First-principles data

Q: What does DFT (r2SCAN) give for interstitial Ag at the 90° Shockley partial in Si [Fd-3m] (Burgers vector 1/6⟨112⟩, line along ⟨110⟩, glide plane (111), core structure: glide set, with the single-period reconstruction, one defect per 15.4 Å of line) (remark: not checked against measurements)?
A: The transition level above the bulk valence band (+1/0, at the core) is 0.50 eV.

Q: What does DFT (r2SCAN) give for an H atom (neighbours Ga at 1.59 Å (which has 3 O), Ga at 1.92 Å (4 O); nearest O at 2.36 and 2.48 Å) at an O vacancy holding two H (charge 0; as two H on metals; the missing O was bonded to 2 Ga and 1 Zn; nearest metals Ga at 1.6 Å, Ga at 2.1 Å, Zn at 2.1 Å, Ga at 3.2 Å and In at 3.5 Å) in amorphous indium gallium zinc oxide with an atomic ratio of In:Ga:Zn = 10:1:1 (remark: such values missed their lab check, which had only other elements; a learned potential made the glass; includes a lasting rearrangement of the glass)?
A: The quadrupole coupling C_Q of ²H is 0.084 MHz and the field-gradient asymmetry η is 0.11.

Task: estimate the r²SCAN ΔSCF result for an O atom (bonded to 3 Hf at 2.02 to 2.20 Å; 2.4 Å from the defect's centre; 3.2 Å into the monoclinic HfO2(001) from the electrode's outer plane) at an O vacancy (0.9 Å outside the electrode's outer plane) in a stack of monoclinic HfO2(001) slab contacted on both sides by TiN(111) (remark: atoms' shifts narrowly missed their lab check; one small model of the interface).
Answer: core-level O 1s binding-energy shift (relative to the same atom without the defect) 0.10 eV

Q: What does harmonic transition-state theory on optB88-vdW//rev-vdW-DF2 give for the reaction Si3H8* → SiH3SiH2* + SiH3* on Co/Si-terminated CoSi(100) precovered with 1.9 (EtCp) per nm² (slab area 1.56 × 10⁻¹⁴ cm² per cell) (remark: the same calculation in rev-vdW-DF2 missed its lab check on clean surfaces' barriers; it may split as it lands)?
A: The log10 of the forward rate constant in s⁻¹ (200 °C) is 8.6, the log10 of the forward rate constant in s⁻¹ (300 °C) is 9.3 and the log10 of the forward rate constant in s⁻¹ (400 °C) is 9.8.

Task: estimate the DFT (r2SCAN) result for GaAlAs2 in the P-4m2 structure with 6.25% substitution of Ga by Mg (6.8×10²⁰ cm⁻³) (periodically doped ordered alloy, neutral impurities, r2SCAN cell parameters from before doping, excluding SOC) (remark: not checked against measurements).
Answer: Fermi level below the valence band edge 0.174 eV and Fermi level below the conduction band edge 1.642 eV

Task: estimate the r²SCAN+rVV10 result for an unsupported 8-cation-layer Hf0.5Zr0.5O2 (011) slab cleaved from the monoclinic P21/c phase (alternating Hf/Zr layers, coverage of 3 HCl per 38 Å² surface cell on each side) (remark: not checked against measurements; some molecules are loosely bound and turn easily; sensitive to the arrangement of H).
Answer: magnitude of the difference between its faces' vacuum levels 0.78 eV and change in ionisation energy from the bare film (from the bulk band edge, mean of both faces) 2.07 eV

Q: What does ωB97X-D3(BJ) give for the gas-phase oxidative addition TaHCp2 + GeH4 → TaH2(GeH3)Cp2?
A: The reaction entropy at 298 K and 1 bar is -162.9 J/(mol K) and the zero-point contribution to the reaction enthalpy is 14.5 kJ/mol.

Q: What does rev-vdW-DF2 give for the reaction Co(tmeda)Cl2* → Co(CH3N(CH3)CH2CHN(CH3)CH3)Cl2* + H* on Si-terminated CoSi2(111) precovered with 8.1 H per nm² (1.49 nm² cell, tmeda: tetramethylethylenediamine) (remark: this method missed its lab check on clean surfaces' barriers; an adsorbed state may be short-lived; it may split as it lands; the layer has a lower arrangement that the search missed; the barrier may be too low, as DFT didn't follow the whole path)?
A: The activation barrier from the adsorbed reactant is 1.88 eV.